InGaZnO4 in a low-density amorphous state at 4.75 g/cm³, Zn atom (neighbours O at 1.82, 1.89 and 2.06 Å; nearest metal Ga at 2.97 Å; 1.95 Å from the defect) at an O vacancy (charge +2; the missing O was bonded to 1 In, 1 Ga and 2 Zn; nearest metals Zn at 2.0 Å, Ga at 2.1 Å, Zn at 2.1 Å, In at 2.9 Å and Zn at 3.1 Å) | r²SCAN ΔSCF (remark: not checked against measurements; a learned potential made the glass; without the cell's charged background, about 0.2 eV higher per unit of positive charge) | Zn 2p core-level shift (CLS) from the mean Zn binding energy in the pristine film 1.29 eV